First-principles data

Q: What does ωB97M-V/SMD//B3LYP-D4 give for the SiH2(OH)-Si(SiH3)(GeH3)2 + HF reaction in water (Si-Si cleavage, SiGe cluster model) (3 further explicit waters, etchant at 1 mol/L, an alternative to the lowest path found, associative path) (remark: this method missed its lab check)?
A: The Gibbs energy of activation at 25 °C taken as the largest increase from the reactants or any preceding minimum is 70.1 kJ/mol.